crystal  case  theory  remark  momentum-transport cross section for collisions at 100 eV [Å²]  momentum-transport cross section for collisions at 300 eV [Å²]  momentum-transport cross section for collisions at 1000 eV [Å²]  momentum-transport cross section for collisions at 3000 eV [Å²]
an isolated pair of neutral Al and K atoms  lowest electronic state found, classical scattering by the repulsive part of the potential, by centre-of-mass energy  scalar-relativistic Hartree-Fock  not checked against measurements  3.43  1.74  0.753  0.317
neutral Sr atom interacting with a neutral Ir atom in vacuum  lowest-energy state found, classical scattering from the repulsive branch, as a function of c.m. collision energy  scalar-relativistic r2SCAN  not checked against measurements  4.88  3.27  1.91  1.05
neutral S atom interacting with a neutral Pt atom in vacuum  lowest-energy state found, classical scattering from the repulsive branch, as a function of c.m. collision energy  scalar-relativistic Hartree-Fock  not checked against measurements  4.02  2.58  1.39  0.713
neutral Co atom interacting with a neutral Zr atom in vacuum  lowest-energy state found, classical scattering from the repulsive branch, as a function of c.m. collision energy  scalar-relativistic r2SCAN  not checked against measurements  3.54  2.32  1.35  0.710